Q: What does harmonic transition-state theory on optB88-vdW//rev-vdW-DF2 give for the reaction HCl* → Cl* + H* on Si-terminated IrSi(011) (axes b < a < c) precovered with 8.9 Cl per nm² (1.57 nm² cell) (remark: the same calculation in rev-vdW-DF2 missed its lab check on clean surfaces' barriers)?
A: The log10 of the forward rate constant in s⁻¹ (200 °C) is 8.3, the log10 of the forward rate constant in s⁻¹ (300 °C) is 8.8, the log10 of the forward rate constant in s⁻¹ (400 °C) is 9.1 and the log10 of the backward rate constant in s⁻¹ (300 °C, per site at unit coverages) is 5.6.